Relaxed structures from a DFT study of H at the Σ27 (115)[1-10] symmetric tilt grain boundary in fcc Cu

They can include metastable forms and reference structures, such as a clean host or a free molecule. Learned potentials proposed many of the starting structures, and made any amorphous part.

A slab (Cu216H), relaxed in r2SCAN with the first 30 atoms held:
217
Lattice="7.5851 0 0 0 13.1378 0 0 0 37.52" pbc="T T F"
Cu 1.266 6.223 17.369
Cu 3.794 6.223 17.369
Cu 6.323 6.223 17.369
Cu 1.266 12.188 17.697
Cu 3.794 12.188 17.697
Cu 6.323 12.188 17.697
Cu 0.002 4.132 17.846
Cu 2.53 4.132 17.846
Cu 5.058 4.132 17.846
Cu 1.266 9.626 17.923
Cu 3.794 9.626 17.923
Cu 6.323 9.626 17.923
Cu 0.002 1.092 18.563
Cu 2.53 1.092 18.563
Cu 5.058 1.092 18.563
Cu 0.002 7.661 18.952
Cu 2.53 7.661 18.952
Cu 5.058 7.661 18.952
Cu 1.266 3.057 19.593
Cu 3.794 3.057 19.593
Cu 6.323 3.057 19.593
Cu 0.002 10.701 19.669
Cu 2.53 10.701 19.669
Cu 5.058 10.701 19.669
Cu 1.266 5.619 19.819
Cu 3.794 5.619 19.819
Cu 6.323 5.619 19.819
Cu 1.266 12.792 20.146
Cu 3.794 12.792 20.146
Cu 6.323 12.792 20.146
Cu 2.51 5.335 6.493
Cu 5.038 5.335 6.493
Cu 7.567 5.335 6.494
Cu 1.249 9.743 7.045
Cu 3.778 9.744 7.045
Cu 6.306 9.743 7.045
Cu 2.512 2.806 7.159
Cu 5.041 2.806 7.159
Cu 7.569 2.806 7.159
Cu 1.253 0.558 7.465
Cu 3.781 0.558 7.465
Cu 6.31 0.558 7.465
Cu 1.248 7.218 7.536
Cu 3.776 7.218 7.536
Cu 6.304 7.218 7.536
Cu 2.513 11.55 8.2
Cu 7.57 11.55 8.2
Cu 5.041 11.55 8.2
Cu 1.247 4.642 8.417
Cu 3.775 4.643 8.417
Cu 6.303 4.642 8.417
Cu 2.514 8.921 8.933
Cu 5.043 8.921 8.933
Cu 7.571 8.921 8.932
Cu 1.246 2.26 9.213
Cu 3.775 2.261 9.214
Cu 6.303 2.26 9.213
Cu 2.513 6.473 9.623
Cu 5.042 6.473 9.624
Cu 7.57 6.473 9.623
Cu 1.249 13.012 9.817
Cu 3.777 13.012 9.817
Cu 6.306 13.012 9.817
Cu 1.255 10.632 10.333
Cu 3.783 10.632 10.333
Cu 6.312 10.632 10.333
Cu 2.514 4 10.489
Cu 5.042 4 10.489
Cu 7.57 4 10.489
Cu 1.254 8.223 10.973
Cu 3.783 8.223 10.973
Cu 6.311 8.223 10.973
Cu 2.516 1.516 11.253
Cu 5.044 1.516 11.253
Cu 7.573 1.516 11.253
Cu 1.256 5.774 11.68
Cu 3.784 5.774 11.68
Cu 6.313 5.774 11.68
Cu 2.52 12.273 11.887
Cu 5.049 12.273 11.887
Cu 7.577 12.274 11.887
Cu 2.525 9.913 12.442
Cu 5.053 9.913 12.441
Cu 7.582 9.913 12.442
Cu 1.258 3.222 12.521
Cu 3.786 3.222 12.521
Cu 6.314 3.222 12.521
Cu 2.526 7.495 12.996
Cu 5.054 7.495 12.995
Cu 7.583 7.495 12.996
Cu 1.256 0.788 13.367
Cu 3.785 0.788 13.367
Cu 6.313 0.788 13.367
Cu 2.527 4.985 13.67
Cu 5.055 4.985 13.669
Cu 7.584 4.984 13.67
Cu 1.262 11.582 14.011
Cu 3.791 11.582 14.011
Cu 6.319 11.582 14.011
Cu 1.266 9.148 14.482
Cu 3.795 9.148 14.482
Cu 6.323 9.148 14.481
Cu 2.525 2.526 14.598
Cu 5.054 2.526 14.598
Cu 7.582 2.526 14.599
Cu 1.267 6.677 14.953
Cu 3.796 6.678 14.953
Cu 6.324 6.678 14.953
Cu 2.523 0.129 15.625
Cu 5.052 0.129 15.626
Cu 7.58 0.129 15.625
Cu 1.264 4.363 15.724
Cu 3.793 4.363 15.723
Cu 6.321 4.363 15.723
Cu 0.001 10.745 16.03
Cu 2.529 10.745 16.029
Cu 5.058 10.745 16.031
Cu 0.005 8.187 16.424
Cu 2.534 8.187 16.424
Cu 5.062 8.187 16.425
Cu 1.262 2.1 16.736
Cu 3.791 2.1 16.736
Cu 6.319 2.1 16.736
Cu 1.264 8.67 20.78
Cu 3.791 8.672 20.777
Cu 6.321 8.672 20.776
Cu 0.008 1.617 21.09
Cu 2.535 1.617 21.09
Cu 5.064 1.618 21.092
Cu 0.002 4.175 21.485
Cu 2.53 4.175 21.485
Cu 5.059 4.175 21.485
Cu 1.267 10.934 21.793
Cu 3.797 10.937 21.795
Cu 6.322 10.936 21.795
Cu 2.525 6.698 21.888
Cu 5.054 6.698 21.886
Cu 7.583 6.699 21.886
Cu 1.272 0.11 22.564
Cu 3.8 0.11 22.564
Cu 6.329 0.11 22.564
Cu 2.53 9.097 22.914
Cu 5.057 9.096 22.91
Cu 7.584 9.097 22.913
Cu 1.269 2.577 23.035
Cu 3.796 2.577 23.035
Cu 6.326 2.577 23.035
Cu 1.265 5.012 23.503
Cu 3.794 5.011 23.502
Cu 6.321 5.01 23.503
Cu 0.003 11.557 23.85
Cu 2.532 11.558 23.85
Cu 5.06 11.561 23.858
Cu 1.26 7.358 24.143
Cu 3.789 7.356 24.138
Cu 6.317 7.355 24.139
Cu 0.001 0.925 24.523
Cu 2.53 0.925 24.522
Cu 5.059 0.925 24.522
Cu 1.262 9.789 24.986
Cu 3.794 9.791 24.988
Cu 6.316 9.789 24.987
Cu 0 3.343 25.073
Cu 2.529 3.343 25.073
Cu 5.057 3.342 25.074
Cu 2.525 5.705 25.622
Cu 5.053 5.701 25.624
Cu 7.581 5.704 25.621
Cu 1.262 12.347 25.846
Cu 3.785 12.349 25.851
Cu 6.323 12.349 25.851
Cu 5.05 8.083 26.25
Cu 2.523 8.085 26.254
Cu 7.576 8.085 26.255
Cu 1.26 1.654 26.543
Cu 3.786 1.653 26.547
Cu 6.319 1.653 26.547
Cu 2.524 10.562 27.01
Cu 5.048 10.571 27.028
Cu 7.573 10.562 27.01
Cu 1.259 4.064 27.18
Cu 3.783 4.062 27.182
Cu 6.321 4.062 27.182
Cu 1.254 6.442 27.689
Cu 3.785 6.444 27.688
Cu 6.309 6.445 27.689
Cu 0.004 13.047 27.926
Cu 2.508 13.047 27.926
Cu 5.048 13.042 27.896
Cu 1.253 8.816 28.291
Cu 3.788 8.829 28.292
Cu 6.305 8.83 28.292
Cu 0.001 2.349 28.594
Cu 2.512 2.349 28.594
Cu 5.049 2.368 28.577
Cu 1.254 11.178 29.065
Cu 3.769 11.212 29.099
Cu 6.325 11.212 29.098
Cu 2.524 4.995 29.307
Cu 5.048 4.987 29.309
Cu 7.573 4.995 29.307
Cu 3.802 0.665 29.971
Cu 6.291 0.665 29.969
Cu 1.262 7.13 30.046
Cu 3.792 7.132 30.042
Cu 6.317 7.132 30.043
Cu 1.254 0.708 30.086
Cu 2.521 9.38 30.343
Cu 7.575 9.38 30.344
Cu 5.048 9.382 30.352
Cu 1.256 3.225 30.474
Cu 3.784 3.188 30.466
Cu 6.314 3.188 30.466
Cu 2.515 11.928 31.027
Cu 5.046 11.895 31.003
Cu 7.576 11.927 31.026
H 1.253 12.899 31.623

A slab (Cu216H), relaxed in r2SCAN with the first 30 atoms held:
217
Lattice="7.5851 0 0 0 13.1378 0 0 0 37.52" pbc="T T F"
Cu 1.266 6.223 17.369
Cu 3.794 6.223 17.369
Cu 6.323 6.223 17.369
Cu 1.266 12.188 17.697
Cu 3.794 12.188 17.697
Cu 6.323 12.188 17.697
Cu 0.002 4.132 17.846
Cu 2.53 4.132 17.846
Cu 5.058 4.132 17.846
Cu 1.266 9.626 17.923
Cu 3.794 9.626 17.923
Cu 6.323 9.626 17.923
Cu 0.002 1.092 18.563
Cu 2.53 1.092 18.563
Cu 5.058 1.092 18.563
Cu 0.002 7.661 18.952
Cu 2.53 7.661 18.952
Cu 5.058 7.661 18.952
Cu 1.266 3.057 19.593
Cu 3.794 3.057 19.593
Cu 6.323 3.057 19.593
Cu 0.002 10.701 19.669
Cu 2.53 10.701 19.669
Cu 5.058 10.701 19.669
Cu 1.266 5.619 19.819
Cu 3.794 5.619 19.819
Cu 6.323 5.619 19.819
Cu 1.266 12.792 20.146
Cu 3.794 12.792 20.146
Cu 6.323 12.792 20.146
Cu 2.51 5.333 6.491
Cu 5.038 5.333 6.491
Cu 7.567 5.333 6.491
Cu 1.249 9.741 7.045
Cu 3.777 9.741 7.044
Cu 6.305 9.741 7.045
Cu 2.512 2.805 7.157
Cu 5.04 2.805 7.158
Cu 7.569 2.805 7.157
Cu 1.252 0.557 7.463
Cu 3.78 0.557 7.463
Cu 6.308 0.557 7.463
Cu 1.247 7.216 7.535
Cu 3.776 7.216 7.535
Cu 6.304 7.216 7.535
Cu 2.512 11.548 8.2
Cu 5.04 11.548 8.2
Cu 7.569 11.549 8.199
Cu 1.246 4.642 8.415
Cu 3.775 4.642 8.415
Cu 6.303 4.642 8.415
Cu 2.514 8.919 8.932
Cu 5.042 8.919 8.932
Cu 7.571 8.919 8.933
Cu 1.246 2.26 9.212
Cu 3.775 2.26 9.212
Cu 6.303 2.26 9.212
Cu 2.513 6.471 9.623
Cu 5.042 6.472 9.623
Cu 7.57 6.472 9.623
Cu 1.248 13.011 9.816
Cu 3.777 13.011 9.815
Cu 6.305 13.011 9.816
Cu 1.254 10.631 10.332
Cu 3.783 10.631 10.332
Cu 6.311 10.631 10.332
Cu 2.514 3.999 10.488
Cu 5.042 3.999 10.488
Cu 7.57 3.999 10.488
Cu 1.254 8.222 10.972
Cu 3.782 8.222 10.973
Cu 6.311 8.222 10.972
Cu 2.515 1.516 11.251
Cu 5.044 1.516 11.251
Cu 7.572 1.516 11.251
Cu 1.256 5.772 11.68
Cu 3.785 5.772 11.679
Cu 6.313 5.773 11.68
Cu 2.52 12.273 11.886
Cu 5.048 12.273 11.886
Cu 7.577 12.273 11.885
Cu 2.525 9.913 12.441
Cu 5.054 9.913 12.441
Cu 7.582 9.913 12.44
Cu 1.257 3.221 12.52
Cu 3.786 3.221 12.519
Cu 6.314 3.221 12.52
Cu 2.526 7.494 12.995
Cu 5.054 7.494 12.995
Cu 7.582 7.494 12.995
Cu 1.255 0.788 13.366
Cu 3.784 0.788 13.365
Cu 6.313 0.788 13.366
Cu 2.528 4.984 13.67
Cu 5.055 4.984 13.67
Cu 7.584 4.984 13.67
Cu 1.262 11.582 14.01
Cu 3.791 11.582 14.01
Cu 6.319 11.582 14.01
Cu 1.266 9.147 14.48
Cu 3.795 9.147 14.48
Cu 6.323 9.147 14.481
Cu 2.525 2.526 14.598
Cu 5.054 2.526 14.598
Cu 7.582 2.526 14.598
Cu 1.267 6.677 14.953
Cu 3.796 6.677 14.953
Cu 6.324 6.677 14.953
Cu 2.523 0.129 15.624
Cu 5.052 0.129 15.624
Cu 7.58 0.129 15.625
Cu 1.264 4.363 15.723
Cu 3.793 4.363 15.724
Cu 6.321 4.363 15.724
Cu 0.001 10.745 16.029
Cu 2.529 10.745 16.029
Cu 5.058 10.745 16.029
Cu 0.006 8.187 16.425
Cu 2.534 8.187 16.424
Cu 5.063 8.187 16.424
Cu 1.263 2.1 16.735
Cu 3.791 2.099 16.736
Cu 6.319 2.099 16.736
Cu 1.263 8.669 20.779
Cu 3.792 8.669 20.78
Cu 6.32 8.669 20.779
Cu 0.007 1.618 21.092
Cu 2.536 1.618 21.09
Cu 5.064 1.618 21.091
Cu 0.002 4.177 21.486
Cu 2.531 4.175 21.488
Cu 5.058 4.175 21.488
Cu 1.267 10.932 21.792
Cu 3.795 10.932 21.792
Cu 6.323 10.932 21.792
Cu 2.524 6.698 21.888
Cu 5.054 6.698 21.887
Cu 7.582 6.698 21.895
Cu 1.272 0.109 22.562
Cu 3.799 0.108 22.563
Cu 6.329 0.108 22.562
Cu 0 9.095 22.916
Cu 2.527 9.095 22.917
Cu 5.057 9.095 22.917
Cu 1.268 2.578 23.035
Cu 3.797 2.575 23.037
Cu 6.326 2.579 23.035
Cu 1.265 5.013 23.507
Cu 3.794 5.01 23.508
Cu 6.32 5.013 23.506
Cu 0.003 11.552 23.845
Cu 2.531 11.552 23.847
Cu 5.059 11.552 23.846
Cu 3.788 7.352 24.138
Cu 1.258 7.356 24.152
Cu 6.316 7.356 24.151
Cu 0.001 0.925 24.522
Cu 2.528 0.925 24.52
Cu 5.061 0.924 24.52
Cu 1.26 9.788 24.997
Cu 3.791 9.788 24.993
Cu 6.319 9.787 24.996
Cu 0.001 3.346 25.074
Cu 2.529 3.343 25.075
Cu 5.057 3.342 25.075
Cu 2.522 5.704 25.632
Cu 5.053 5.704 25.633
Cu 7.581 5.705 25.637
Cu 1.26 12.34 25.839
Cu 3.789 12.35 25.831
Cu 6.319 12.34 25.837
Cu 2.524 8.082 26.256
Cu 5.046 8.082 26.257
Cu 7.577 8.08 26.271
Cu 3.788 1.649 26.546
Cu 1.259 1.653 26.543
Cu 6.317 1.654 26.543
Cu 2.524 10.575 27.02
Cu 5.044 10.575 27.02
Cu 7.577 10.564 27.028
Cu 1.261 4.064 27.181
Cu 3.788 4.063 27.182
Cu 6.314 4.063 27.18
Cu 1.255 6.449 27.72
Cu 3.781 6.444 27.698
Cu 6.307 6.447 27.718
Cu 2.514 13.04 27.895
Cu 5.054 13.039 27.895
Cu 7.576 13.038 27.895
Cu 1.263 8.832 28.289
Cu 3.781 8.832 28.296
Cu 6.3 8.83 28.29
Cu 2.521 2.355 28.582
Cu 5.049 2.354 28.581
Cu 7.578 2.35 28.582
Cu 1.247 11.192 29.105
Cu 3.782 11.222 29.092
Cu 6.318 11.191 29.105
Cu 2.517 4.987 29.319
Cu 5.051 4.986 29.319
Cu 7.577 4.952 29.297
Cu 1.255 0.651 29.979
Cu 3.784 0.651 29.977
Cu 6.312 0.651 29.979
Cu 3.794 7.13 30.035
Cu 1.265 7.108 30.108
Cu 6.322 7.106 30.104
Cu 2.538 9.388 30.35
Cu 5.031 9.388 30.347
Cu 7.578 9.36 30.395
Cu 1.259 3.17 30.473
Cu 3.785 3.178 30.466
Cu 6.312 3.169 30.474
Cu 2.517 11.908 31.017
Cu 5.047 11.907 31.018
Cu 7.575 11.902 31.018
H 7.584 7.783 31.065

A slab (Cu216H), relaxed in r2SCAN with the first 30 atoms held:
217
Lattice="7.5851 0 0 0 13.1378 0 0 0 37.52" pbc="T T F"
Cu 1.266 6.223 17.369
Cu 3.794 6.223 17.369
Cu 6.323 6.223 17.369
Cu 1.266 12.188 17.697
Cu 3.794 12.188 17.697
Cu 6.323 12.188 17.697
Cu 0.002 4.132 17.846
Cu 2.53 4.132 17.846
Cu 5.058 4.132 17.846
Cu 1.266 9.626 17.923
Cu 3.794 9.626 17.923
Cu 6.323 9.626 17.923
Cu 0.002 1.092 18.563
Cu 2.53 1.092 18.563
Cu 5.058 1.092 18.563
Cu 0.002 7.661 18.952
Cu 2.53 7.661 18.952
Cu 5.058 7.661 18.952
Cu 1.266 3.057 19.593
Cu 3.794 3.057 19.593
Cu 6.323 3.057 19.593
Cu 0.002 10.701 19.669
Cu 2.53 10.701 19.669
Cu 5.058 10.701 19.669
Cu 1.266 5.619 19.819
Cu 3.794 5.619 19.819
Cu 6.323 5.619 19.819
Cu 1.266 12.792 20.146
Cu 3.794 12.792 20.146
Cu 6.323 12.792 20.146
Cu 2.508 5.336 6.494
Cu 5.036 5.336 6.494
Cu 7.565 5.336 6.494
Cu 1.247 9.744 7.045
Cu 3.776 9.744 7.045
Cu 6.304 9.744 7.045
Cu 2.51 2.807 7.16
Cu 5.039 2.807 7.16
Cu 7.567 2.807 7.16
Cu 1.251 0.559 7.465
Cu 3.779 0.559 7.464
Cu 6.307 0.559 7.465
Cu 1.246 7.219 7.536
Cu 3.774 7.219 7.536
Cu 6.302 7.219 7.536
Cu 2.511 11.551 8.2
Cu 5.039 11.551 8.2
Cu 7.568 11.551 8.2
Cu 1.245 4.643 8.417
Cu 3.773 4.643 8.417
Cu 6.301 4.643 8.417
Cu 2.513 8.922 8.933
Cu 5.041 8.922 8.933
Cu 7.569 8.922 8.932
Cu 1.245 2.262 9.214
Cu 3.773 2.262 9.213
Cu 6.301 2.262 9.214
Cu 2.512 6.474 9.623
Cu 5.04 6.474 9.623
Cu 7.569 6.474 9.623
Cu 1.248 13.013 9.817
Cu 3.776 13.013 9.817
Cu 6.304 13.013 9.817
Cu 1.253 10.633 10.333
Cu 3.782 10.633 10.333
Cu 6.31 10.633 10.333
Cu 2.512 4 10.49
Cu 5.041 4 10.49
Cu 7.569 4 10.49
Cu 1.253 8.224 10.972
Cu 3.781 8.224 10.973
Cu 6.31 8.224 10.973
Cu 2.515 1.517 11.253
Cu 5.043 1.517 11.253
Cu 7.571 1.517 11.253
Cu 1.255 5.774 11.68
Cu 3.783 5.774 11.68
Cu 6.311 5.775 11.679
Cu 2.519 12.274 11.886
Cu 5.047 12.274 11.886
Cu 7.576 12.274 11.887
Cu 2.524 9.914 12.442
Cu 5.052 9.914 12.442
Cu 7.581 9.914 12.442
Cu 1.256 3.222 12.521
Cu 3.785 3.222 12.521
Cu 6.313 3.222 12.521
Cu 2.525 7.495 12.995
Cu 5.053 7.495 12.995
Cu 7.581 7.495 12.995
Cu 1.255 0.788 13.367
Cu 3.784 0.789 13.367
Cu 6.312 0.789 13.367
Cu 2.526 4.985 13.67
Cu 5.055 4.985 13.67
Cu 7.583 4.985 13.67
Cu 1.262 11.582 14.011
Cu 3.79 11.582 14.011
Cu 6.318 11.582 14.011
Cu 1.265 9.148 14.481
Cu 3.794 9.148 14.481
Cu 6.322 9.148 14.481
Cu 2.525 2.527 14.599
Cu 5.053 2.527 14.599
Cu 7.581 2.526 14.599
Cu 1.267 6.678 14.953
Cu 3.795 6.678 14.953
Cu 6.324 6.678 14.953
Cu 2.523 0.13 15.626
Cu 5.051 0.13 15.625
Cu 7.58 0.13 15.625
Cu 1.264 4.364 15.723
Cu 3.792 4.364 15.723
Cu 6.32 4.364 15.723
Cu 0 10.745 16.029
Cu 2.529 10.745 16.029
Cu 5.057 10.745 16.03
Cu 0.005 8.187 16.424
Cu 2.534 8.187 16.424
Cu 5.062 8.187 16.425
Cu 1.262 2.1 16.736
Cu 3.791 2.1 16.736
Cu 6.319 2.1 16.736
Cu 1.264 8.667 20.781
Cu 3.793 8.666 20.781
Cu 6.32 8.667 20.78
Cu 0.009 1.617 21.091
Cu 2.536 1.617 21.091
Cu 5.065 1.617 21.091
Cu 0.003 4.176 21.486
Cu 2.531 4.176 21.486
Cu 5.059 4.176 21.487
Cu 1.268 10.929 21.79
Cu 3.798 10.931 21.79
Cu 6.324 10.93 21.79
Cu 2.525 6.698 21.892
Cu 5.054 6.696 21.895
Cu 7.583 6.697 21.892
Cu 1.273 0.106 22.564
Cu 3.8 0.106 22.561
Cu 6.331 0.107 22.561
Cu 0.001 9.094 22.919
Cu 2.531 9.094 22.919
Cu 5.058 9.096 22.92
Cu 1.27 2.577 23.034
Cu 3.798 2.576 23.033
Cu 6.328 2.577 23.033
Cu 1.265 5.012 23.506
Cu 3.792 5.012 23.506
Cu 6.323 5.012 23.506
Cu 0.003 11.546 23.84
Cu 2.535 11.547 23.841
Cu 5.061 11.551 23.847
Cu 1.262 7.357 24.15
Cu 3.791 7.357 24.152
Cu 6.318 7.358 24.152
Cu 0.002 0.921 24.522
Cu 2.534 0.92 24.522
Cu 5.061 0.922 24.514
Cu 1.265 9.788 24.998
Cu 3.794 9.79 25.002
Cu 6.32 9.79 25.002
Cu 0.002 3.344 25.076
Cu 2.532 3.343 25.075
Cu 5.058 3.344 25.067
Cu 2.526 5.707 25.628
Cu 5.054 5.702 25.631
Cu 7.582 5.708 25.629
Cu 1.264 12.326 25.824
Cu 3.794 12.339 25.838
Cu 6.321 12.338 25.837
Cu 2.523 8.086 26.27
Cu 5.052 8.084 26.27
Cu 7.58 8.086 26.269
Cu 1.261 1.665 26.521
Cu 3.801 1.652 26.541
Cu 6.309 1.652 26.541
Cu 2.522 10.564 27.038
Cu 5.052 10.565 27.04
Cu 7.581 10.563 27.038
Cu 1.263 4.076 27.178
Cu 3.793 4.058 27.181
Cu 6.318 4.058 27.18
Cu 1.256 6.443 27.704
Cu 3.784 6.437 27.7
Cu 6.313 6.437 27.7
Cu 2.545 13.005 27.899
Cu 5.052 13.037 27.908
Cu 7.557 13.004 27.899
H 1.26 1.112 28.259
Cu 1.258 8.818 28.314
Cu 3.787 8.821 28.312
Cu 6.314 8.821 28.313
Cu 5.055 2.341 28.6
Cu 2.551 2.377 28.607
Cu 7.559 2.38 28.606
Cu 1.259 11.179 29.125
Cu 3.786 11.198 29.121
Cu 6.317 11.198 29.121
Cu 2.525 4.967 29.314
Cu 5.053 4.97 29.319
Cu 7.58 4.969 29.317
Cu 3.799 0.635 30.017
Cu 6.309 0.635 30.014
Cu 1.26 0.642 30.071
Cu 1.267 7.108 30.061
Cu 3.796 7.11 30.055
Cu 6.323 7.108 30.056
Cu 2.527 9.351 30.371
Cu 5.054 9.357 30.367
Cu 7.58 9.352 30.372
Cu 1.263 3.188 30.508
Cu 3.797 3.172 30.498
Cu 6.313 3.172 30.499
Cu 2.523 11.886 31.048
Cu 5.051 11.873 31.049
Cu 7.579 11.888 31.047

A slab (Cu216H), relaxed in r2SCAN with the first 30 atoms held:
217
Lattice="7.5851 0 0 0 13.1378 0 0 0 37.52" pbc="T T F"
Cu 1.266 6.223 17.369
Cu 3.794 6.223 17.369
Cu 6.323 6.223 17.369
Cu 1.266 12.188 17.697
Cu 3.794 12.188 17.697
Cu 6.323 12.188 17.697
Cu 0.002 4.132 17.846
Cu 2.53 4.132 17.846
Cu 5.058 4.132 17.846
Cu 1.266 9.626 17.923
Cu 3.794 9.626 17.923
Cu 6.323 9.626 17.923
Cu 0.002 1.092 18.563
Cu 2.53 1.092 18.563
Cu 5.058 1.092 18.563
Cu 0.002 7.661 18.952
Cu 2.53 7.661 18.952
Cu 5.058 7.661 18.952
Cu 1.266 3.057 19.593
Cu 3.794 3.057 19.593
Cu 6.323 3.057 19.593
Cu 0.002 10.701 19.669
Cu 2.53 10.701 19.669
Cu 5.058 10.701 19.669
Cu 1.266 5.619 19.819
Cu 3.794 5.619 19.819
Cu 6.323 5.619 19.819
Cu 1.266 12.792 20.146
Cu 3.794 12.792 20.146
Cu 6.323 12.792 20.146
Cu 2.512 5.334 6.495
Cu 5.041 5.334 6.495
Cu 7.569 5.334 6.495
Cu 1.252 9.743 7.046
Cu 3.78 9.742 7.047
Cu 6.309 9.743 7.046
Cu 2.515 2.805 7.161
Cu 5.043 2.805 7.161
Cu 7.572 2.805 7.161
Cu 1.255 0.557 7.466
Cu 3.784 0.557 7.466
Cu 6.312 0.557 7.466
Cu 1.25 7.217 7.537
Cu 3.778 7.217 7.537
Cu 6.307 7.217 7.537
Cu 2.515 11.55 8.201
Cu 5.044 11.549 8.201
Cu 7.572 11.55 8.201
Cu 1.249 4.642 8.418
Cu 3.777 4.641 8.418
Cu 6.306 4.641 8.418
Cu 2.517 8.92 8.934
Cu 5.045 8.92 8.934
Cu 7.573 8.92 8.934
Cu 1.249 2.26 9.215
Cu 3.777 2.26 9.215
Cu 6.305 2.259 9.215
Cu 2.516 6.472 9.625
Cu 5.044 6.472 9.624
Cu 7.572 6.472 9.624
Cu 1.251 13.011 9.818
Cu 3.779 13.011 9.818
Cu 6.308 13.011 9.818
Cu 1.256 10.632 10.333
Cu 3.785 10.632 10.333
Cu 6.313 10.631 10.333
Cu 2.516 3.999 10.491
Cu 5.044 3.999 10.491
Cu 7.572 3.999 10.491
Cu 1.256 8.222 10.973
Cu 3.785 8.222 10.973
Cu 6.313 8.222 10.973
Cu 2.518 1.516 11.254
Cu 5.046 1.516 11.254
Cu 7.574 1.516 11.254
Cu 1.258 5.773 11.68
Cu 3.787 5.773 11.68
Cu 6.315 5.773 11.681
Cu 2.522 12.273 11.887
Cu 5.05 12.273 11.888
Cu 7.579 12.273 11.887
Cu 2.526 9.913 12.442
Cu 5.055 9.913 12.443
Cu 7.583 9.913 12.443
Cu 1.259 3.221 12.522
Cu 3.788 3.221 12.521
Cu 6.316 3.221 12.522
Cu 2.527 7.494 12.996
Cu 5.056 7.495 12.997
Cu 7.584 7.495 12.997
Cu 1.257 0.787 13.368
Cu 3.786 0.787 13.368
Cu 6.314 0.788 13.368
Cu 0 4.984 13.671
Cu 2.529 4.984 13.67
Cu 5.057 4.984 13.67
Cu 1.264 11.582 14.012
Cu 3.792 11.582 14.012
Cu 6.32 11.582 14.011
Cu 1.267 9.147 14.482
Cu 3.795 9.147 14.482
Cu 6.324 9.148 14.482
Cu 2.526 2.526 14.599
Cu 5.055 2.526 14.599
Cu 7.583 2.526 14.599
Cu 1.269 6.677 14.954
Cu 3.797 6.677 14.953
Cu 6.325 6.677 14.954
Cu 2.524 0.129 15.627
Cu 5.053 0.129 15.626
Cu 7.581 0.129 15.626
Cu 1.265 4.363 15.723
Cu 3.793 4.363 15.723
Cu 6.322 4.363 15.724
Cu 0.001 10.745 16.03
Cu 2.53 10.745 16.031
Cu 5.058 10.745 16.03
Cu 0.006 8.187 16.424
Cu 2.534 8.187 16.425
Cu 5.063 8.187 16.425
Cu 1.263 2.099 16.736
Cu 3.791 2.099 16.736
Cu 6.32 2.099 16.736
Cu 1.262 8.673 20.776
Cu 3.792 8.673 20.776
Cu 6.319 8.671 20.779
Cu 0.006 1.618 21.09
Cu 2.534 1.619 21.092
Cu 5.063 1.618 21.09
Cu 0.001 4.176 21.485
Cu 2.529 4.176 21.485
Cu 5.058 4.177 21.485
Cu 1.267 10.938 21.795
Cu 3.792 10.938 21.795
Cu 6.322 10.936 21.793
Cu 2.524 6.7 21.885
Cu 5.053 6.7 21.885
Cu 7.58 6.699 21.887
Cu 1.268 0.112 22.564
Cu 3.797 0.112 22.563
Cu 6.325 0.111 22.564
Cu 2.526 9.098 22.91
Cu 5.053 9.098 22.913
Cu 7.584 9.098 22.913
Cu 1.266 2.58 23.034
Cu 3.796 2.579 23.034
Cu 6.323 2.58 23.034
Cu 1.263 5.014 23.501
Cu 3.791 5.013 23.502
Cu 6.32 5.015 23.502
Cu 0 11.56 23.85
Cu 5.057 11.559 23.849
Cu 2.528 11.563 23.857
Cu 1.257 7.358 24.138
Cu 3.785 7.357 24.138
Cu 6.314 7.36 24.142
Cu 2.527 0.929 24.521
Cu 5.055 0.929 24.522
Cu 7.584 0.929 24.521
Cu 1.262 9.793 24.987
Cu 3.784 9.793 24.986
Cu 6.316 9.792 24.985
Cu 2.525 3.345 25.073
Cu 5.054 3.347 25.072
Cu 7.582 3.347 25.072
Cu 2.521 5.704 25.623
Cu 5.049 5.708 25.621
Cu 7.578 5.708 25.622
Cu 1.253 12.352 25.849
Cu 3.791 12.352 25.849
Cu 6.314 12.351 25.845
Cu 2.517 8.087 26.249
Cu 5.044 8.089 26.253
Cu 7.576 8.089 26.253
Cu 1.253 1.657 26.545
Cu 3.787 1.657 26.545
Cu 6.312 1.658 26.542
Cu 2.515 10.576 27.026
Cu 5.04 10.566 27.009
Cu 7.576 10.566 27.009
Cu 1.251 4.066 27.181
Cu 3.788 4.066 27.181
Cu 6.312 4.068 27.179
Cu 1.252 6.449 27.687
Cu 3.776 6.449 27.688
Cu 6.306 6.446 27.688
Cu 2.515 13.047 27.894
Cu 5.055 13.051 27.923
Cu 7.56 13.051 27.923
Cu 1.254 8.834 28.291
Cu 3.772 8.834 28.291
Cu 6.305 8.821 28.29
Cu 2.516 2.371 28.575
Cu 5.053 2.353 28.591
Cu 7.564 2.353 28.592
Cu 1.235 11.218 29.098
Cu 3.791 11.218 29.097
Cu 6.306 11.184 29.064
Cu 2.514 4.993 29.308
Cu 5.039 5 29.305
Cu 7.575 5 29.305
Cu 1.269 0.668 29.968
Cu 3.757 0.668 29.967
Cu 1.258 7.137 30.041
Cu 3.783 7.138 30.041
Cu 6.313 7.135 30.045
Cu 6.306 0.711 30.078
Cu 5.041 9.386 30.342
Cu 7.572 9.386 30.342
Cu 2.514 9.387 30.351
Cu 1.25 3.192 30.464
Cu 3.781 3.192 30.463
Cu 6.308 3.23 30.471
Cu 2.512 11.899 31.003
Cu 5.043 11.932 31.027
Cu 7.567 11.932 31.026
H 6.306 12.907 31.615
